Within RPBE//rev-vdW-DF2, the elementary step OOH* + * → OH* + O* on W(110) (remark: not checked against measurements) is found to have a surface reaction energy ΔE, each adsorbate in its own cell of -4.99 eV. Within optB88-vdW//rev-vdW-DF2, the reaction RhCp(CO)* → Rh(Cp)* + CO* on Rh(211) (remark: this method puts whole depositions too far uphill) is found to have a surface reaction energy ΔE, each adsorbate in its own cell of -0.15 eV. the reaction Mo((CH3)3CN)* + O* → Mo(CH3C(CH2)(CH3)N)* + OH* on Mo(111) was studied in optB88-vdW//rev-vdW-DF2 (remark: this method puts whole depositions too far uphill), where its surface reaction energy ΔE, each adsorbate in its own cell equals 0.58 eV. Hf(NH)I2(ads) → HfNI2(ads) + H(ads) on HfN(100) with mixed Hf/N termination was studied in RPBE//rev-vdW-DF2 (remark: this method puts whole depositions too far uphill; the program warned about an electronic state), where its surface reaction energy ΔE, each adsorbate in its own cell equals -0.07 eV. splitting of chemisorbed CH3NH into adsorbed CH3N and a hydrogen adatom on Al-terminated Al3Ti(110) was studied in RPBE//rev-vdW-DF2 (remark: not checked against measurements), where its surface reaction energy ΔE, each adsorbate in its own cell equals 0.19 eV. Al(C2H5)I2(ads) → Al(C2H5)I(ads) + I(ads) on Al3Sc(111) with mixed Al/Sc termination was studied in optB88-vdW//rev-vdW-DF2 (remark: this method puts whole depositions too far uphill), where its surface reaction energy ΔE, each adsorbate in its own cell equals -0.05 eV. Within RPBE//rev-vdW-DF2, splitting of chemisorbed Ta(C2H5)I4 into adsorbed Ta(C2H4)I4 and a hydrogen adatom on Al-terminated Al3Ta(110) (remark: this method puts whole depositions too far uphill) is found to have a surface reaction energy ΔE, each adsorbate in its own cell of 0.60 eV. The reaction N-H* + Ru(tmm)(CO)3 → N-Ru(CO)3(tmm·H)* (Ru(tmm)(CO)3 = tricarbonyl(trimethylenemethane)ruthenium) at a full inhibitor layer of hexafluoroacetylacetone (enol) (bound by Hhfac + NH2* → C5HO2F6* + NH3; 1.7 per nm²) on amorphous Si3N4 with 4.3 NH2 and 4.3 NH per 100 Å² of surface (1.16 nm² supercell) was studied in r²SCAN+rVV10 (remark: not checked against measurements; its edge-sharing tetrahedra may be unusually reactive; one patch of a glass that a learned potential made; the slab has a lower form), where its energy of the adsorbed products relative to the separated reactants equals 0.97 eV. the reaction SiHCH3* → SiCH3* + H* on Si-terminated tetragonal MoSi2(112) was studied in rev-vdW-DF2 (remark: not checked against measurements; the surface itself rearranges), where its surface reaction energy ΔE, each adsorbate in its own cell equals -0.26 eV. Within rev-vdW-DF2, the reaction AlH(dmap)* → Al(dmap)* + H* on Al/Ni-terminated NiAl(110) (dmap: 1-dimethylamino-2-propoxide) (remark: this method puts whole depositions too far uphill) is found to have a surface reaction energy ΔE, each adsorbate in its own cell of -0.01 eV. the reaction CH2CHC* + O* → CHCHC* + OH* on Ir(211) was studied in r²SCAN+rVV10//rev-vdW-DF2 (remark: not checked against measurements), where its surface reaction energy ΔE, each adsorbate in its own cell equals -0.44 eV. the elementary step SiClCH3* + * → CH3* + SiCl* on Si-terminated TaSi2(10-12) was studied in optB88-vdW//rev-vdW-DF2 (remark: not checked against measurements), where its surface reaction energy ΔE, each adsorbate in its own cell equals -0.20 eV.